{"compound": "HfMoN2", "space_group": "P-6, No. 174", "method": "PET-OMAD-S (machine-learned potential)", "elastic stiffness coefficient c44 [GPa]": 155.8, "ν_VRH": 0.282, "polycrystalline longitudinal elastic wave velocity vl [km s⁻¹]": 6.433, "vt (polycrystal) [km s⁻¹]": 3.545, "ΘD (elastic) [K]": 523.2}